- amorphous In-Ga-Zn oxide (In:Ga:Zn = 2:1:2), In atom (bonded to 5 O; 3.89 Å from the defect) at an O vacancy (charge +2; the missing O was bonded to 1 Ga and 3 Zn; nearest metals Ga at 1.8 Å, Zn at 2.0 Å, Zn at 2.2 Å, Zn at 2.7 Å and In at 3.6 Å): HSE06 on r2SCAN geometries (remark: such values missed their lab check, which had only other elements; a learned potential made the glass; the sign means little, as η is near 1) ¹¹⁵In quadrupolar coupling constant C_Q -260 MHz
- N₂ adsorbate on the mixed molybdenum/nitrogen termination of beta-Mo₂N(001): detailed balance with unit sticking on rev-vdW-DF2 (remark: this method missed its lab check on binding energies) log₁₀ of the desorption rate coefficient in s⁻¹ at 200 °C 1.8, log₁₀ of the desorption rate coefficient in s⁻¹ at 300 °C 4.4, log₁₀ of the desorption rate coefficient in s⁻¹ at 400 °C 6.2
- gaseous i-C3F7, name: heptafluoroisopropyl radical: binary-encounter-Bethe (BEB) theory on Hartree-Fock orbitals with an ωB97M-V threshold (remark: not checked against measurements) ionization rate constant K_iz for Maxwellian electrons at T_e = 2 eV 2.8e-17 m³/s, ionization rate constant K_iz for Maxwellian electrons at T_e = 3 eV 3.2e-16 m³/s, ionization rate constant K_iz for Maxwellian electrons at T_e = 5 eV 3.5e-15 m³/s, ionization rate constant K_iz for Maxwellian electrons at T_e = 10 eV 3.2e-14 m³/s
- an isolated pair of neutral H and Fe atoms, lowest electronic state found: scalar-relativistic r2SCAN energy spacing of the two most stable electronic configurations identified at an interatomic distance of 0.6 Å 0.23 eV, energy spacing of the two most stable electronic configurations identified at an interatomic distance of 0.7 Å 0.28 eV, energy spacing of the two most stable electronic configurations identified at an interatomic distance of 0.8 Å 0.28 eV, energy spacing of the two most stable electronic configurations identified at an interatomic distance of 0.9 Å 0.27 eV, energy spacing of the two most stable electronic configurations identified at an interatomic distance of 1 Å 0.21 eV, energy spacing of the two most stable electronic configurations identified at an interatomic distance of 1.1 Å 0.10 eV
- AlN, Si_N, charge +1, spin 1, about Cs symmetry, nucleus: N with 4 Al at 1.88 to 1.91 Å, 3.25 Å from the atom with the most spin: DD-PBE0 on HSE06 geometries isotropic ¹⁴N hfcc 3.61 MHz, axial part b of the ¹⁴N hyperfine interaction (A∥ = a_iso + 2b) 1.10 MHz, ¹⁴N nuclear quadrupole coupling constant 0.34 MHz, spin density integrated over the atom's Voronoi cell 0.042 electrons
- CH3NC(CH3)NCH2 adsorbed on Al/Rh-terminated RhAl(110): rev-vdW-DF2 zero-point energy change on adsorption (ΔZPE) 0.06 eV, q_Bader(ads) -1.01 e, ΔΦ (after minus before adsorption) at one adsorbate per 1.01 nm² -1.26 eV, largest harmonic frequency of the adsorbed species 3067 1/cm
- (0001)-oriented hexagonal La₂O₃ with a hydroxylated surface carrying 10.0 OH sites per nm², C atom (in CH3O3S; bonded to 3 H and S) of the adsorbed product of the step OH* + MeSO3H → O3SMe* + H2O, coverage 0.83 per nm²: r2SCAN ΔSCF on r2SCAN+rVV10 geometries (remark: not checked against measurements; one of several forms of this termination; the surface is metastable, as it has a lower form; the product may have lower forms) initial-state part of the C 1s shift (relative to C bonded to 3 H and S in gaseous MeSO3H) -0.79 eV
- pristine NiSi(010) in the Pnma setting with b as the smallest lattice parameter, surface Ni atom (bonded to H and 4 Si, and to Si of the adsorbate; 0.1 Å above the adsorbate-free surface's top heavy atom) beside reacted trisilylamine (split into H7NSi3 (on Ni and Si), H (on Si) and H (on Ni)), coverage 0.89 per nm²: r2SCAN+rVV10 (remark: the thin slab distorts; the surface is metastable, as it has a lower form; other products may be lower) Ni–H bond length 1.61 Å, minimum bond distance r_min(Ni–Si) 2.28 Å, d_max(Ni–Si) 2.36 Å, r(Ni_surf–Si_ads) 2.54 Å
- C absorbed interstitially just under the (110) surface of Mo, 1.8 C atoms/nm², most stable site 2.15 to 4.3 Å deep: BEEF-vdW on rescaled rev-vdW-DF2 geometries (remark: the same calculation in rev-vdW-DF2 missed its lab check on pure metals) absorption energy (C referenced to gas-phase CH₄ − 2 H₂, negative = exothermic) 2.38 eV, energy relative to adsorbed C 1.24 eV
- bulk crystalline SrF₂ (Fm-3m), etch reaction SrF2(s) + H2(g) → SrHF(g) + HF(g): r2SCAN+rVV10 overall reaction energy, normalized per atom removed 6.91 eV
- gas-phase reaction MoOCl4 + Si(NH2)(OSiH3)3 → MoO(NHSi(OSiH3)3)Cl3 + HCl, second reactant: a molecular model of an amino group on oxide; surface modeled: silicon oxynitride: ωB97M-V//ωB97X-D3(BJ) κ_Eckart (highest TS, 100 °C) 1.2, κ_Eckart (highest TS, 200 °C) 1.1, κ_Eckart (highest TS, 300 °C) 1.1, κ_Eckart (highest TS, 400 °C) 1.1
- Ga₂O₃ in the amorphous state, O atom (bonded to 3 Ga at 1.81 to 1.94 Å) (the lower in coupling of 2 such), defect-free, quenched sample 1: HSE06 on r2SCAN geometries (remark: such values missed their lab check; a learned potential made the glass) ¹⁷O quadrupole coupling C_Q (eQV_zz/h) 4.68 MHz
- clean ruthenium (0001) surface, bis(ethylcyclopentadienyl)ruthenium adsorbed, 1.01 nm² cell: RPBE//r2SCAN+rVV10 (remark: not checked against measurements; crowded by its periodic images; the adsorbed molecule has a nearly broken bond) E_ads of the molecule (negative = bound) 0.93 eV
- amorphous indium gallium zinc oxide with an atomic ratio of In:Ga:Zn = 3:1:2, O atom (bonded to 1 In, 1 Ga and 1 Zn; 3.55 Å from the defect) at interstitial H (charge -1; as a hydroxyl; nearest metals Zn at 2.2 Å, In at 2.5 Å, In at 2.7 Å, Ga at 3.3 Å and Ga at 3.3 Å): LAK on r2SCAN geometries (remark: such values missed their lab check; a learned potential made the glass; the structure isn't a minimum in HSE06; it may ionize in a larger cell; metals trap two of the electrons, and in HSE06 such forms are almost never as stable as charge +1; includes a lasting rearrangement of the glass) ¹⁷O quadrupole coupling C_Q (eQV_zz/h) 4.28 MHz
- a-SiO₂ with a surface fluorine concentration of 4.1 at./nm², etch step (*O)SiF3 + HF(g) → *OH + SiF4(g) (HF breaking the last Si-O back bond; once the site has reacted with 1 HF), at the Si that starts bonded to F at 1.56, F at 1.57, F at 1.57 and O at 1.61 Å, whose 1.61 Å bond breaks, 1.45 nm² cell: RPBE//r2SCAN+rVV10 (remark: r2SCAN+rVV10 missed its lab check on barriers; one patch of a glass that a learned potential made; one site of one small amorphous model; the surface is metastable, as it has a lower form) E(TS) − E(adsorbed reactants) 1.17 eV, transition-state energy relative to the separated reactants 1.14 eV, transition-state energy relative to the adsorbed products 1.36 eV
- Si (#227), interstitial H at the Lomer edge dislocation, Burgers vector 1/2⟨110⟩, line along ⟨110⟩, glide plane (001), core structure: 5/7 ring, one defect per 15.4 Å of line: HSE06 on r2SCAN geometries (remark: the same calculation in r2SCAN missed its lab check; the crystal between the cell's cores is strongly sheared) segregation energy from the bulk (charge state +1) to the dislocation core (charge state 0), Fermi level at mid-gap, sign chosen so that positive means attraction 0.73 eV, dislocation binding energy of the defect with charge +1, positive if attractive 0.62 eV
- amorphous In-Ga-Zn oxide (In:Ga:Zn = 3:2:1), O atom (bonded to 1 In, 1 Ga and 1 Zn; 3.04 Å from the defect) at interstitial H (charge -1; as a hydroxyl; nearest metals Zn at 2.5 Å, Ga at 2.5 Å, In at 2.7 Å, In at 2.8 Å and Ga at 3.0 Å): r²SCAN (remark: not checked against measurements; a learned potential made the glass; metals trap two of the electrons, and in HSE06 such forms are almost never as stable as charge +1; without the cell's charged background, about 0.2 eV higher per unit of positive charge; with the core hole its sign may differ) initial-state ΔBE(O 1s) vs. the O mean in the defect-free film -0.06 eV, initial-state contribution to the O 1s binding energy shift, referenced to the same atom with no defect present -0.08 eV
- monoclinic HfO₂ (#14), F_O, charge -1, on the O site with 3 Hf at 2.04 to 2.14 Å: r²SCAN O Bader charge averaged over 2 atoms located 2.9 Å from the center of the defect -1.36 e, QTAIM charge of a single O atom 3.0 Å away from the defect centre -1.36 e, QTAIM charge of a single O atom 3.3 Å away from the defect centre -1.36 e, QTAIM charge of a single Hf atom 3.6 Å away from the defect centre 2.63 e, QTAIM charge of a single O atom 3.6 Å away from the defect centre -1.35 e, QTAIM charge of a single Hf atom 3.9 Å away from the defect centre 2.61 e
- a 5-atom Ta cluster on bare TiN(111), ending in Ti, lowest flat-lying form: GGA-PBEsol (remark: includes a change of the slab's own moment; the slab's magnetism may be an artefact) shortest intracluster Ta–Ta distance 2.54 Å, nearest-neighbor distance to a surface Ti atom 2.50 Å, Σq_Bader over the cluster atoms -2.29 e, total Hirshfeld spin moment of the cluster 0.0 μ_B, binding energy of the cluster to the surface, relative to the free cluster in the same frozen geometry (positive if bound) 18.30 eV
- InGaZnO₄ in a low-density amorphous state at 5.53 g/cm³, O atom (bonded to 2 Ga and 1 Zn; 3.12 Å from the defect) at an O vacancy (charge 0; the missing O was bonded to 1 In and 2 Ga; nearest metals Ga at 1.6 Å, In at 1.7 Å, Ga at 2.5 Å, Zn at 3.0 Å and Ga at 3.5 Å): HSE06 on r2SCAN geometries (remark: such values missed their lab check; a learned potential made the glass) ¹⁷O quadrupole coupling C_Q (eQV_zz/h) 5.16 MHz
- clean Ge(001)-2×1, reaction C (adatom) + Ge (top layer) → C (top layer) + Ge (adatom) (incorporation of an adatom), 2.56 nm² cell: HSE06-D3(BJ)//r2SCAN+rVV10 (remark: not checked against measurements; includes a rearrangement of the surface) incorporation energy, with negative values meaning that incorporation is favored -0.83 eV
- reaction Co(Cp)* + H* → Co* + CpH* on Si-terminated CoSi2(111): rev-vdW-DF2 (remark: this method missed its lab check; the saddle is only one stage's, and another may be higher; DFT didn't follow the whole path) E_TS − E_IS, with the reactants adsorbed separately as the initial state 1.89 eV
- magnesium-doped tetragonal Hf₀.₅Zr₀.₅O₂ (space group P42/nmc) with Mg on 6.25% of its cation sites and compensating vacancies on 3.12% of its O sites, clamped to the polar phase's (001) plane at +2% biaxial strain, in its own lowest orientation, one quasi-random Hf15Zr15Mg2O62 cell: DFT-LDA (remark: not checked against measurements; the tetragonal cell is distorted, and is tetragonal only on average) shortest edge length of the pseudo-cubic unit cell 4.970 Å, intermediate edge length of the pseudocubic cell 5.102 Å, maximum pseudocubic lattice parameter 5.270 Å
- PtSi (#62), off-center N on Si's site: GGA-PBEsol (remark: not checked against measurements; the crystal distorts easily, so it may depend on the cell; a host atom left its site as it relaxed; may depend on the cell's size) defect formation energy relative to the lowest-energy N site at the Pt-rich limit where a native defect becomes spontaneous 1.78 eV, defect formation energy relative to the lowest-energy N site at the Si-rich limit where a native defect becomes spontaneous 3.71 eV, formation energy relative to the most stable N site, at the midpoint of the chemical potential range 2.74 eV
- nitrided SiO2 on Si(001), Si atom (bonded to 1 F at 1.58 Å and 3 O at 1.61 Å; bonded to the added F; 5.7 Å into the amorphous SiO2 from the interface) at a Si dangling bond (backed by three O) with added F (charge 0; 5.6 Å into the amorphous SiO2 from the interface) in a stack: PBEsol ΔSCF on HSE06 geometries (remark: atoms' shifts narrowly missed their lab check; one small model of the interface; the frozen core made Si's shifts 12% too large in test molecules; includes this model's interface dipole) Si 2p core-level shift relative to the mean binding energy inside defect-free Si 4.15 eV, Si 2p binding energy shift due to initial-state effects, relative to the line averaged over the silicon interior before the defect is introduced 1.74 eV, Si 2p XPS shift, screening part (ref. average peak position inside defect-free silicon) 2.41 eV
- wurtzite Al₀.₇₅Sc₀.₂₅N with 4.17% Mg on the cation sublattice and 4.17% O on the anion sublattice, stress-free, one quasi-random Al34Sc12Mg2N46O2 cell, single domain: DFT-LDA (remark: not checked against measurements) second-order elastic constant C11 316 GPa, second-order elastic constant C12 153 GPa, second-order elastic constant C13 135 GPa, second-order elastic constant C33 217 GPa, second-order elastic constant C44 100 GPa
- splitting of chemisorbed AlHCl₂ into adsorbed AlHCl and a chlorine adatom on Al-terminated Al₃Ti(110): harmonic transition-state theory on optB88-vdW//rev-vdW-DF2 (remark: the same calculation in rev-vdW-DF2 missed its lab check on barriers) decadic logarithm of the forward rate coefficient in s⁻¹ at 200 °C 9.4, decadic logarithm of the forward rate coefficient in s⁻¹ at 300 °C 10.0, decadic logarithm of the forward rate coefficient in s⁻¹ at 400 °C 10.5, log10 of the reverse rate constant in s⁻¹ at 300 °C, per site at unit coverages 12.2, log10 of the reactive sticking probability at 300 °C 0.0
- iridium thermal ALD on the Ir(111) surface by alternating IrCl₃ and SiH₄ pulses, doses: 10 Pa for 2 s then 100 Pa for 10 s, with 5 s purges: a mean-field microkinetic model on rev-vdW-DF2 (worse than guessing on published processes) (remark: this model missed its lab check; some by-products' volatility is assumed; by-products leave only because the model's crowding weakens their binding; unlimited, CVD-like growth from an endless supply of gas; growth may be false, as a reactant would probably just condense) net Ir atom uptake per ALD cycle at 300 °C 40 atoms/nm², net Ir atom uptake per ALD cycle at 400 °C 1700 atoms/nm²
- clean tungsten (110) surface, MoCl5 adsorbed on a full inhibitor layer of isopropanol (bound by iPrOH → C3H7O* + ½ H2; 4.0 per nm²), 1.48 nm² cell: transition-state theory on r2SCAN+rVV10 (remark: not checked against measurements; the inhibitors move aside, over an unknown barrier; with estimated vibrations) Arrhenius activation energy for molecular desorption (400 °C) 4.90 eV, log10 of the prefactor of molecular desorption in s⁻¹ at 400 °C 18.7, lg(k_des/s⁻¹), molecular desorption, T = 250 °C -28.6, lg(k_des/s⁻¹), molecular desorption, T = 400 °C -18.0, lg(k_des/s⁻¹), molecular desorption, T = 550 °C -11.4
- hydroxylated (-111) surface of monoclinic ZrO₂ with 4.5 bridging OH groups per nm², surface O atom (bonded to H and Zr; accepting an H bond from O; 0.4 Å above the adsorbate-free surface's top heavy atom) beside intact adsorbed SiMe3(NMe2), coverage 0.75 per nm²: PBEsol ΔSCF on r2SCAN+rVV10 geometries (remark: its lab check passed, but had no case like this; a bond of the surface opens) O 1s binding energy (referenced to the vacuum level of the adsorbate-free surface, calibrated to one measured line) 535.41 eV, ΔE_B(O 1s) relative to the substrate line 0.58 eV
- amorphous indium gallium zinc oxide with an atomic ratio of In:Ga:Zn = 2:1:1, O atom (bonded to 2 In and 2 Zn; 3.82 Å from the defect) at interstitial H (charge +1; as a hydroxyl; nearest metals Zn at 2.2 Å, Ga at 2.4 Å, Zn at 2.4 Å, In at 2.6 Å and In at 2.8 Å): r²SCAN (remark: not checked against measurements; a learned potential made the glass; without the cell's charged background, about 0.2 eV higher per unit of positive charge; with the core hole its sign may differ) initial-state ΔBE(O 1s) vs. the O mean in the defect-free film 0.35 eV, initial-state contribution to the O 1s binding energy shift, referenced to the same atom with no defect present 0.18 eV
- wurtzite ZnO (P63mc), As on O's site, charge 0, spin 1/2, about Cs symmetry, nucleus: Zn with 3 O at 1.96 to 1.98 Å and 1 As at 2.35 Å, 2.35 Å from the atom with the most spin: HSE C_Q(⁶⁷Zn) 16.6 MHz, EFG asymmetry parameter η 0.73, spin density integrated over the atom's Voronoi cell 0.047 electrons, integrated s spin density inside the atomic PAW sphere 0.002 electrons, net p-electron spin within the atom's projector augmented-wave sphere 0.013 electrons, d-projected spin magnetization within the atom's PAW sphere 0.015 electrons